DFT results

Within DFT-r2SCAN, cubic TbRuGa3 (space group Pm-3m) is found to have a DOS at EF of 0.34 per eV per atom.
monoclinic Rb2Pu2ZrSe6 (space group C2/m) was studied in r2SCAN+rVV10, where its hole mass along the a-axis equals 0.28 mₑ, its effective hole mass parallel to b equals 0.86 mₑ and its effective mass of holes along c* equals 25 mₑ.
Within DFT-r2SCAN, orthorhombic La5CoAg2 (space group Pbam) is found to have a magnetic moment per atom of 0.03 Bohr magnetons per atom.
Within DFT-r2SCAN, Sr3Pt7Ga2 (space group R-3m) is found to have an orbital-resolved DOS at EF for Sr 4d (eV⁻¹ per Sr atom) of 0.25, an orbital-resolved DOS at EF for Pt 5d (eV⁻¹ per Pt atom) of 0.26, an orbital-resolved DOS at EF for Ga 4s (eV⁻¹ per Ga atom) of 0.043 and an orbital-resolved DOS at EF for Ga 4p (eV⁻¹ per Ga atom) of 0.37.
Within DFT-HSE06, monoclinic CuPdTe2 (space group C2/m) is found to have a calculated fundamental gap including spin–orbit effects of 0.00 eV.
Within DFT-r2SCAN, rhombohedral CePtAl4Ge2 (space group R-3m) is found to have an orbital-resolved DOS at EF for Ce 5d (eV⁻¹ per Ce atom) of 0.20, an orbital-resolved DOS at EF for Ce 4f (eV⁻¹ per Ce atom) of 0.82, an orbital-resolved DOS at EF for Pt 5d (eV⁻¹ per Pt atom) of 0.077, an orbital-resolved DOS at EF for Al 3p (eV⁻¹ per Al atom) of 0.13, an orbital-resolved DOS at EF for Ge 4s (eV⁻¹ per Ge atom) of 0.006 and an orbital-resolved DOS at EF for Ge 4p (eV⁻¹ per Ge atom) of 0.13.
NiS2 (space group Pnnm) was studied in DFT-r2SCAN, where its heat of formation equals -0.42 eV atom⁻¹. Experiment gives NiS2 (Pa-3) a formation enthalpy of -131.4 kJ/mol (298 K).
Within DFT-r2SCAN, LaY2S3 (space group P-3m1) is found to have an elastic shear modulus of 46.8 GPa, a Young's modulus (Y) of 120 GPa, a Poisson ratio of 0.28, a mass density of 5.08 g/cm3, an inverse volume compressibility of 93.0 GPa and an AU of 2.3.
monoclinic Na3FeB4O9 (space group P2_1/m) was studied in r2SCAN+U, where its heat of formation equals -2.44 eV atom⁻¹.
monoclinic LiAg3Np2S6 (space group C2/m) was studied in DFT-r2SCAN, where its effective hole mass parallel to b equals 0.91 mₑ, its hole effective mass along c equals 1.5 mₑ and its mh* (⊥ bc plane) equals 23 mₑ.
Within r2SCAN+rVV10, triclinic C16H22N2 (space group P-1) is found to have a 44 component of the elastic stiffness tensor in Voigt notation of 3.7 GPa, a 55 component of the elastic stiffness tensor in Voigt notation of 5.7 GPa, a 66 component of the elastic stiffness tensor in Voigt notation of 14.8 GPa, a 14 component of the elastic stiffness tensor in Voigt notation of -1.8 GPa, a 15 component of the elastic stiffness tensor in Voigt notation of -5.0 GPa and a 16 component of the elastic stiffness tensor in Voigt notation of 7.3 GPa.
Within DFT-r2SCAN, Y2Ni2Sb (space group P4/mbm) is found to have an imaginary dielectric function ε2 (interband only) at 0.5 eV of 66, an imaginary dielectric function ε2 (interband only) at 0.75 eV of 34, an imaginary dielectric function ε2 (interband only) at 1 eV of 24, an imaginary dielectric function ε2 (interband only) at 1.25 eV of 27, an imaginary dielectric function ε2 (interband only) at 1.5 eV of 31 and an imaginary dielectric function ε2 (interband only) at 2 eV of 21.
Hg2NiPoO6 (space group R-3) was studied in r2SCAN+U, where its Bader volume averaged over Hg sites equals 17.4 Å3, its Bader volume averaged over Ni sites equals 8.7 Å3, its Bader volume averaged over Po sites equals 11.8 Å3 and its Bader volume averaged over O sites equals 11.7 Å3.
monoclinic Pu2I2Cl3 (space group C2/m) was studied in r2SCAN+rVV10, where its heat of formation equals -2.09 eV atom⁻¹.
Within r2SCAN+rVV10, monoclinic Ba4AsPBr2 (space group P2/m) is found to have an effective mass of electrons of 0.47 mₑ.
trigonal SrYInBr6 (space group P-31c) was studied in r2SCAN+rVV10, where its average volume per atom equals 36.9 Å^3/atom.